DFT results

DFT (r2SCAN) gives selenium replacing sulfur (next to 3 Hf and 3 Sc) in trigonal Sc3HfC2S2 (No. 156) (on 1 of 8 sublattice sites) a N(E) within ~0.4 eV of EF of 0.261 states/eV per atom.
DFT (PBEsol) gives Sn3Si2 (Imm2) (remark: doubtful: it relaxed to a cell whose proportions differ from the given one's by over 8%) a N(E) within ~0.4 eV of EF of 0.107 states/eV per atom.
hybrid DFT (HSE06) predicts that lead replacing platinum in trigonal Pt2Al3 (No. 164) (on 1 of 18 sublattice sites) has a N(E) within ~0.4 eV of EF of 0.137 states/eV per atom.
BEEF-vdW predicts that a neutral hydrogen interstitial defect in cubic CoPd7 (No. 225) (32-atom simulation cell) has a N(E) within ~0.4 eV of EF of 1.353 states/eV per atom, a spin polarisation near the Fermi level of -42.17 %, a total magnetic moment per cell of 18.06 μB and a maximum local spin moment of 2.154 μB.
optB88-vdW predicts that filled skutterudite SrRu4Sb12 has a N(E) within ~0.4 eV of EF of 0.663 states/eV per atom.
DFT-LDA predicts that monoclinic Ti3MoC3N (No. 8) has a N(E) within ~0.4 eV of EF of 0.368 states/eV per atom.
hybrid DFT (HSE06) gives Al substituting for Ni in MgNiSi (P4/nmm) (1 in 8) a N(E) within ~0.4 eV of EF of 0.351 states/eV per atom.
DFT-LDA gives the neutral manganese vacancy in rhombohedral VMoMnFeAl (No. 160) (35-atom simulation cell) a N(E) within ~0.4 eV of EF of 0.738 states/eV per atom.
DFT (r2SCAN) predicts that zinc replacing germanium in tetragonal Yb2SnGe2 (No. 127) (on 1 of 12 sublattice sites) (remark: doubtful: two programs disagree under PBEsol) has a N(E) within ~0.4 eV of EF of 4.228 states/eV per atom.
r2SCAN+SOC gives a neutral carbon interstitial defect in tetragonal La2Zn5Al3 (No. 115) (30-atom simulation cell) a N(E) within ~0.4 eV of EF of 0.391 states/eV per atom.
DFT (r2SCAN) gives hexagonal Zr3RhCu2Al3 (No. 189) a N(E) within ~0.4 eV of EF of 0.694 states/eV per atom.
vdW-DF2 predicts that rhombohedral MgAu4Zn2Al (No. 166) has a N(E) within ~0.4 eV of EF of 0.264 states/eV per atom.